1. rutile (titanium dioxide), Y replacing Ti, charge 0, spin 1/2, about C1 symmetry, nucleus: Y with 6 O at 2.15 to 2.20 Å, part of the defect, 3.52 Å from the atom with the most spin: HSE06 (remark: the isotropic part lacks core polarization) A_iso(⁸⁹Y) 0.27 MHz, Y-89 axial HFCC b (A∥ = a_iso + 2b) -0.06 MHz
2. wurtzite aluminum nitride (P63mc, hexagonal), complex formed by the Al vacancy and Y replacing Al, charge -1, spin 1, about Cs symmetry, nucleus: Y with 5 N at 2.10 to 2.59 Å, part of the defect, 4.19 Å from the atom with the most spin: PBEsol on HSE06 geometries (remark: the isotropic part lacks core polarization) A_iso(⁸⁹Y) 1.30 MHz, Y-89 axial HFCC b (A∥ = a_iso + 2b) -1.18 MHz